Computed values

When an N vacancy (charge +3; 6.2 Å into the GaN from the interface at the N face (000-1) of GaN; nearest its centre are Ga at 2.4 Å, Ga at 2.4 Å and Ga at 2.4 Å) in a stack of epitaxial Al0.25Ga0.75N constrained to the in-plane lattice of its GaN(0001) substrate is calculated with PBEsol on HSE06 geometries (remark: atoms' shifts narrowly missed their lab check; one small model of the interface; the alloy is an ordered stand-in), the defect-induced initial-state Ga 2p binding-energy shift averaged over 3 atoms 2.4 Å from the defect center is 1.92 eV, the initial-state Ga 2p binding energy shift due to the defect, for a single atom 2.5 Å from the defect centre is 1.71 eV, the defect-caused initial-state shift of the N 1s binding energy averaged over the 3 atoms 3.2 Å from the defect's center that form the 3rd highest-valued of 3 sorts there is 1.16 eV, the defect-caused initial-state shift of the N 1s binding energy averaged over the 8 atoms 3.2 Å from the defect's center that form the 2nd highest-valued of 3 sorts there is 1.28 eV, the initial-state contribution to the defect-induced N 1s binding-energy shift ΔEB of an individual atom 3.2 Å from the defect center (algebraically largest of 3 distinct shifts at that distance) is 1.32 eV and the initial-state Ga 2p binding energy shift due to the defect, for a single atom 3.2 Å from the defect centre is 1.12 eV.
When a Ga dangling bond (backed by three N) with added OH (charge 0; 0.3 Å into the amorphous Al2O3 from the interface at the Ga face (0001) of Al0.25Ga0.75N; nearest its centre are O at 0.6 Å, H at 1.1 Å and Ga at 1.4 Å) in a stack of Al2O3/Al0.25Ga0.75N(0001) stack is calculated with PBEsol on HSE06 geometries (remark: atoms' shifts narrowly missed their lab check; one small model of the interface; the glass has partly ordered), the initial-state Ga 2p binding energy shift due to the defect, for a single atom 1.4 Å from the defect centre is 0.15 eV, the initial-state N 1s binding energy shift due to the defect, for a single atom 2.5 Å from the defect centre is 0.18 eV, the initial-state Al 2p binding energy shift due to the defect, for a single atom 2.5 Å from the defect centre is -0.08 eV, the initial-state N 1s core-electron binding energy shift (ΔCEBE) induced by the defect on one atom lying 2.7 Å from its centre, the lower in value of 2 classes at that radius is 0.06 eV, the initial-state ΔBE(N 1s) due to the defect (single atom, higher ΔBE of 2 site types 2.7 Å from defect center) is 0.17 eV and the initial-state O 1s binding energy shift due to the defect, for a single atom 2.8 Å from the defect centre is -0.31 eV.